At the rev-vdW-DF2 level, SiH [P-3m1] (-1% biaxial strain in the (0001) plane) (remark: doubtful) shows a m_h* (harmonic average over directions) of 0.288 m₀.
According to GLLB-SC, β-trisilicon tetranitride (+1.6% uniaxial strain along [0001]) has a m_h* (harmonic average over directions) of 1.144 m₀.
According to SCAN, Cd3AlGaSnO8 [Cm] (remark: doubtful) has a m_h* (harmonic average over directions) of 2.524 m₀.
According to PBEsol, ScInN2 [P2/m] has a m_h* (harmonic average over directions) of 0.491 m₀.